Computed values

Task: estimate the HISS+SOC result for the (110) surface of Ta2Ru in P4/mmm (9.0 Å film) (remark: doubtful: it includes the strain energy of another functional's geometry).
Answer: γ_surf 2.89 J/m^2

Task: estimate the r2SCAN meta-GGA result for the (010) surface of Al4PAsSb2 in Cm (4.1 Å film).
Answer: γ_surf 0.59 J/m^2